When ZnO (hexagonal, P63mc) with 6.25% Zr occupancy on the Zn site (2.6×10²¹ cm⁻³) (neutral dopants on a regular lattice, r2SCAN cell of the dopant-free crystal, SOC off) is calculated with r2SCAN (remark: not checked against measurements), the dopant scattering strength for electrons 1.05 eV from the band edge at scattering vector 0.60 Å⁻¹, as rms matrix element times cell volume is 16 eV Å³. We ran HSE06 on r2SCAN geometries on Fd-3m Ge with [Sn_Ge] = 1.4×10²¹ cm⁻³ (3.12% of lattice sites) (periodic neutral impurities, r2SCAN lattice of the undoped host, spin-orbit coupling neglected, conduction band minimum taken at the L point) (remark: not checked against measurements) and found that its dopant scattering strength for electrons 0.03 eV from the band edge at scattering vector 1.11 Å⁻¹, as rms matrix element times cell volume is 36 eV Å³. We ran r2SCAN on niobium-doped R3m InGaZnO4 with a dopant concentration of 3.1×10²¹ cm⁻³ (25% of the zinc sites) (crystalline, Ga and Zn in distinct layers, ordered neutral dopants, lattice constants fixed at pristine r2SCAN values, SOC neglected) (remark: not checked against measurements) and found that its dopant scattering strength for electrons 2.69 eV from the band edge at scattering vector 1.12 Å⁻¹, as rms matrix element times cell volume is 20 eV Å³. When As-doped 4H-SiC (P6₃mc, 1.0×10²¹ cm⁻³, 2.08% of C sites substituted) (periodic neutral impurity centers of 3m symmetry, hexagonal site with a first shell of 4 Si, pristine r2SCAN lattice vectors, non-SOC calculation) is calculated with TASK on r2SCAN geometries (remark: not checked against measurements; another form is close in energy, and other methods may prefer it), the dopant scattering strength for electrons 0.00 eV from the band edge at scattering vector 1.18 Å⁻¹, as rms matrix element times cell volume is 76 eV Å³. When InGaZnO4 (R3m) with Sn on 4% of the In sites (4.9×10²⁰ cm⁻³) (crystal with Ga and Zn in separate layers, periodic array of neutral dopants, at the undoped r2SCAN lattice, no spin-orbit coupling) is calculated with LAK on r2SCAN geometries (remark: not checked against measurements), the dopant scattering strength for electrons 0.80 eV from the band edge at scattering vector 0.50 Å⁻¹, as rms matrix element times cell volume is 77 eV Å³. When Hf-substituted beta-Ga2O3 (C2/m, Ga-site fraction 1.67%, dopant concentration 6.3×10²⁰ cm⁻³) (ordered neutral dopants, site CN = 6 (O neighbors), undoped-host lattice (r2SCAN), w/o SOC) is calculated with TASK on r2SCAN geometries (remark: not checked against measurements), the dopant scattering strength for electrons 0.92 eV from the band edge at scattering vector 0.56 Å⁻¹, as rms matrix element times cell volume is 12 eV Å³. When GaN (hexagonal, P63mc) with 2.78% Te occupancy on the N site (1.2×10²¹ cm⁻³) (neutral dopants on a regular lattice, r2SCAN cell of the dopant-free crystal, SOC off) is calculated with HSE06 on r2SCAN geometries (remark: not checked against measurements), the dopant scattering strength for electrons 1.21 eV from the band edge at scattering vector 0.61 Å⁻¹, as rms matrix element times cell volume is 110 eV Å³. We ran HSE06 on r2SCAN geometries on bulk SnO2 (P42/mnm) in which Br substitutes for 3.12 mol% of the O (dopant density 1.7×10²¹ cm⁻³) (periodic array of neutral dopants, at the undoped r2SCAN lattice, site symmetry m, no spin-orbit coupling) (remark: not checked against measurements; another form is close in energy, and other methods may prefer it) and found that its dopant scattering strength for electrons 1.90 eV from the band edge at scattering vector 0.82 Å⁻¹, as rms matrix element times cell volume is 37 eV Å³. When Fd-3m Ge with [P_Ge] = 1.4×10²¹ cm⁻³ (3.12% of lattice sites) (periodic neutral impurities, r2SCAN lattice of the undoped host, spin-orbit coupling neglected, conduction band minimum taken at the L point) is calculated with r2SCAN (remark: not checked against measurements), the dopant scattering strength for electrons 0.03 eV from the band edge at scattering vector 1.11 Å⁻¹, as rms matrix element times cell volume is 47 eV Å³. When In-site-doped InAs (F-43m) with 5.6×10²⁰ Si atoms per cm³ (3.12% of that sublattice) (periodically arranged neutral impurities, cell dimensions from r2SCAN+rVV10 for the undoped crystal, no spin-orbit interaction) is calculated with HSE06 on r2SCAN geometries (remark: not checked against measurements), the dopant scattering strength for electrons 1.27 eV from the band edge at scattering vector 0.90 Å⁻¹, as rms matrix element times cell volume is 200 eV Å³. When Si3Ge in the P-4m2 structure with 2.08% substitution of Si by Bi (7.5×10²⁰ cm⁻³) (ordered alloy, periodic array of neutral dopants, site beside 2 Si and 2 Ge, at the undoped r2SCAN lattice, site symmetry mm2, no spin-orbit coupling) is calculated with r2SCAN (remark: not checked against measurements; another form is close in energy, and other methods may prefer it), the dopant scattering strength for electrons 0.21 eV from the band edge at scattering vector 0.57 Å⁻¹, as rms matrix element times cell volume is 48 eV Å³. When 3C-SiC (F-43m) with N on 6.25% of the C sites (3.0×10²¹ cm⁻³) (periodic array of neutral dopants, at the undoped r2SCAN lattice, no spin-orbit coupling) is calculated with LAK on r2SCAN geometries (remark: not checked against measurements), the dopant scattering strength for electrons 0.00 eV from the band edge at scattering vector 1.44 Å⁻¹, as rms matrix element times cell volume is 37 eV Å³. We ran HSE06 on r2SCAN geometries on silicon-doped R3m InGaZnO4 with a dopant concentration of 3.1×10²¹ cm⁻³ (25% of the indium sites) (crystalline, Ga and Zn in distinct layers, ordered neutral dopants, lattice constants fixed at pristine r2SCAN values, SOC neglected) (remark: not checked against measurements) and found that its dopant scattering strength for electrons 2.69 eV from the band edge at scattering vector 1.12 Å⁻¹, as rms matrix element times cell volume is 19 eV Å³. When SnO2 (P42/mnm) with Hf on 6.25% of the Sn sites (1.7×10²¹ cm⁻³) (periodic array of neutral dopants, at the undoped r2SCAN lattice, no spin-orbit coupling) is calculated with r2SCAN (remark: not checked against measurements), the dopant scattering strength for electrons 1.90 eV from the band edge at scattering vector 0.82 Å⁻¹, as rms matrix element times cell volume is 46 eV Å³. We ran HSE06 on r2SCAN geometries on tantalum-doped R3m InGaZnO4 with a dopant concentration of 1.4×10²¹ cm⁻³ (11.1% of the indium sites) (crystalline, Ga and Zn in distinct layers, ordered neutral dopants, lattice constants fixed at pristine r2SCAN values, SOC neglected) (remark: not checked against measurements) and found that its dopant scattering strength for electrons 1.51 eV from the band edge at scattering vector 0.73 Å⁻¹, as rms matrix element times cell volume is 37 eV Å³. When bulk SnO2 (P42/mnm) in which Cl substitutes for 2.08 mol% of the O (dopant density 1.1×10²¹ cm⁻³) (host at its undoped r2SCAN lattice constants, regularly spaced neutral dopants with local mm2 symmetry, without spin-orbit effects) is calculated with r2SCAN (remark: not checked against measurements; another form is close in energy, and other methods may prefer it), the dopant scattering strength for electrons 1.50 eV from the band edge at scattering vector 0.65 Å⁻¹, as rms matrix element times cell volume is 48 eV Å³.